Compound  Theory  Remark  Standard deviation over sites of the filled Kohn-Sham defect level (charge -1) [eV]
O vacancy holding one H in amorphous In-Sn oxide (In:Sn = 5:1)  HSE06  a learned potential made the glass; not checked against measurements; leaves out levels buried in the valence band; some of its traps are shallow in r2SCAN, and may ionise in a larger cell  0.24
O vacancy holding one H in amorphous In-Si oxide (In:Si = 14:1)  HISS  a learned potential made the glass; not checked against measurements; leaves out levels buried in the valence band; some of its traps are shallow in r2SCAN, and may ionise in a larger cell  0.40